At the DFT-r2SCAN level, HfZr3O8 [P-1] shows a ⟨V_Bader⟩(Hf) of 9.9 Å³, a ⟨V_Bader⟩(Zr) of 10.0 Å³ and a ⟨V_Bader⟩(O) of 12.6 Å³.
According to r2SCAN+U, O6S2Ti [P2_1/c] has a ⟨V_Bader⟩(Ti) of 6.9 Å³, a ⟨V_Bader⟩(S) of 12.1 Å³ and a ⟨V_Bader⟩(O) of 14.7 Å³.
At the DFT-r2SCAN level, O4Pu4Sn3 [I4/mmm] shows a ⟨V_Bader⟩(Pu) of 20.2 Å³, a ⟨V_Bader⟩(Sn) of 33.1 Å³ and a ⟨V_Bader⟩(O) of 12.1 Å³.
At the DFT-r2SCAN level, CuHf3Sb2Zr3 [P-62m] shows a ⟨V_Bader⟩(Hf) of 18.4 Å³, a ⟨V_Bader⟩(Zr) of 17.8 Å³, a ⟨V_Bader⟩(Cu) of 21.2 Å³ and a ⟨V_Bader⟩(Sb) of 30.4 Å³.
According to DFT-r2SCAN, Al4NbTi5 [P4/mmm] has a ⟨V_Bader⟩(Ti) of 13.0 Å³, a ⟨V_Bader⟩(Nb) of 21.8 Å³ and a ⟨V_Bader⟩(Al) of 19.6 Å³.
According to DFT-r2SCAN, Pr7Pt3 [P6_3mc] has a ⟨V_Bader⟩(Pr) of 27.8 Å³ and a ⟨V_Bader⟩(Pt) of 34.4 Å³.
At the DFT-r2SCAN level, ErSi [Cmcm] shows a ⟨V_Bader⟩(Er) of 17.0 Å³ and a ⟨V_Bader⟩(Si) of 24.7 Å³.
At the DFT-r2SCAN level, AlGe2LaMn [I-4m2] shows a ⟨V_Bader⟩(La) of 22.5 Å³, a ⟨V_Bader⟩(Mn) of 14.9 Å³, a ⟨V_Bader⟩(Al) of 9.9 Å³ and a ⟨V_Bader⟩(Ge) of 26.0 Å³.
At the r2SCAN+rVV10 level, InIr2Te3 [P-3m1] shows a ⟨V_Bader⟩(In) of 20.9 Å³, a ⟨V_Bader⟩(Ir) of 21.2 Å³ and a ⟨V_Bader⟩(Te) of 26.5 Å³.
According to DFT-r2SCAN, GaO4Sb [I4_1md] has a ⟨V_Bader⟩(Ga) of 7.0 Å³, a ⟨V_Bader⟩(Sb) of 8.9 Å³ and a ⟨V_Bader⟩(O) of 12.2 Å³.
According to r2SCAN+rVV10, AtBr4Tl [C2/c] has a ⟨V_Bader⟩(Tl) of 19.8 Å³, a ⟨V_Bader⟩(At) of 48.1 Å³ and a ⟨V_Bader⟩(Br) of 37.1 Å³.
At the r2SCAN+U level, Cu3F8Rb2 [C2/m] shows a ⟨V_Bader⟩(Rb) of 26.3 Å³, a ⟨V_Bader⟩(Cu) of 9.8 Å³ and a ⟨V_Bader⟩(F) of 15.2 Å³.
At the r2SCAN+rVV10 level, Ca2Cl6NaTl [R3] shows a ⟨V_Bader⟩(Na) of 9.9 Å³, a ⟨V_Bader⟩(Tl) of 32.6 Å³, a ⟨V_Bader⟩(Ca) of 13.1 Å³ and a ⟨V_Bader⟩(Cl) of 34.6 Å³.
At the DFT-r2SCAN level, Ag2SrY2 [P4/mbm] shows a ⟨V_Bader⟩(Sr) of 23.7 Å³, a ⟨V_Bader⟩(Y) of 22.0 Å³ and a ⟨V_Bader⟩(Ag) of 37.3 Å³.
At the DFT-r2SCAN level, LiBaGe2 [Pnma] shows a ⟨V_Bader⟩(Li) of 4.2 Å³, a ⟨V_Bader⟩(Ba) of 29.2 Å³ and a ⟨V_Bader⟩(Ge) of 34.7 Å³.
At the DFT-r2SCAN level, CeS3Y [Pnma] shows a ⟨V_Bader⟩(Ce) of 19.5 Å³, a ⟨V_Bader⟩(Y) of 14.5 Å³ and a ⟨V_Bader⟩(S) of 27.0 Å³.
At the DFT-r2SCAN level, O6Rh2Sb [P4_2/mnm] shows a ⟨V_Bader⟩(Rh) of 11.2 Å³, a ⟨V_Bader⟩(Sb) of 9.2 Å³ and a ⟨V_Bader⟩(O) of 11.1 Å³.
At the r2SCAN+U level, LiMn2SnO6 [P1] shows a ⟨V_Bader⟩(Li) of 3.1 Å³, a ⟨V_Bader⟩(Mn) of 7.4 Å³, a ⟨V_Bader⟩(Sn) of 10.1 Å³ and a ⟨V_Bader⟩(O) of 12.5 Å³.
According to r2SCAN+rVV10, AcRb2Te4U [P2/m] has a ⟨V_Bader⟩(Rb) of 30.3 Å³, a ⟨V_Bader⟩(Ac) of 27.6 Å³, a ⟨V_Bader⟩(U) of 25.4 Å³ and a ⟨V_Bader⟩(Te) of 53.8 Å³.
According to DFT-r2SCAN, GaIr2O6 [P321] has a ⟨V_Bader⟩(Ga) of 6.6 Å³, a ⟨V_Bader⟩(Ir) of 11.8 Å³ and a ⟨V_Bader⟩(O) of 10.3 Å³.
At the DFT-r2SCAN level, CeGeNi [P6_3/mmc] shows a ⟨V_Bader⟩(Ce) of 20.0 Å³, a ⟨V_Bader⟩(Ni) of 16.4 Å³ and a ⟨V_Bader⟩(Ge) of 21.4 Å³.
At the r2SCAN+U level, Ca5Cr3O13 [P1] shows a ⟨V_Bader⟩(Ca) of 12.2 Å³, a ⟨V_Bader⟩(Cr) of 7.3 Å³ and a ⟨V_Bader⟩(O) of 15.4 Å³.
According to r2SCAN+rVV10, O6PaRb8 [R-3] has a ⟨V_Bader⟩(Rb) of 38.9 Å³, a ⟨V_Bader⟩(Pa) of 16.4 Å³ and a ⟨V_Bader⟩(O) of 17.6 Å³.
At the DFT-r2SCAN level, Ag2In3IrMg3 [P-62m] shows a ⟨V_Bader⟩(Mg) of 6.3 Å³, a ⟨V_Bader⟩(Ir) of 32.1 Å³, a ⟨V_Bader⟩(Ag) of 24.8 Å³ and a ⟨V_Bader⟩(In) of 24.5 Å³.
According to r2SCAN+rVV10, Br8CsScZn2 [R-3] has a ⟨V_Bader⟩(Cs) of 38.8 Å³, a ⟨V_Bader⟩(Zn) of 13.8 Å³, a ⟨V_Bader⟩(Sc) of 10.4 Å³ and a ⟨V_Bader⟩(Br) of 35.9 Å³.
At the r2SCAN+rVV10 level, AcAtH2 [P-3m1] shows a ⟨V_Bader⟩(Ac) of 24.4 Å³, a ⟨V_Bader⟩(H) of 10.6 Å³ and a ⟨V_Bader⟩(At) of 49.2 Å³.
According to r2SCAN+rVV10, C11H17Cl3O4 [P2_1] has a ⟨V_Bader⟩(C) of 7.3 Å³, a ⟨V_Bader⟩(H) of 6.0 Å³, a ⟨V_Bader⟩(O) of 15.4 Å³ and a ⟨V_Bader⟩(Cl) of 29.7 Å³.
At the DFT-r2SCAN level, CoFe2Ge [P4/mmm] shows a ⟨V_Bader⟩(Fe) of 11.1 Å³, a ⟨V_Bader⟩(Co) of 11.7 Å³ and a ⟨V_Bader⟩(Ge) of 14.9 Å³.
According to DFT-r2SCAN, AsCaZn [C2/m] has a ⟨V_Bader⟩(Ca) of 14.6 Å³, a ⟨V_Bader⟩(Zn) of 18.6 Å³ and a ⟨V_Bader⟩(As) of 34.8 Å³.
At the DFT-r2SCAN level, In2Mg5 [Ibam] shows a ⟨V_Bader⟩(Mg) of 9.2 Å³ and a ⟨V_Bader⟩(In) of 57.0 Å³.
At the DFT-r2SCAN level, In6Mg5Sr [Cmmm] shows a ⟨V_Bader⟩(Sr) of 19.7 Å³, a ⟨V_Bader⟩(Mg) of 9.5 Å³ and a ⟨V_Bader⟩(In) of 37.6 Å³.
At the DFT-r2SCAN level, TlRaIO6 [P312] shows a ⟨V_Bader⟩(Tl) of 16.6 Å³, a ⟨V_Bader⟩(Ra) of 30.8 Å³, a ⟨V_Bader⟩(I) of 8.6 Å³ and a ⟨V_Bader⟩(O) of 16.5 Å³.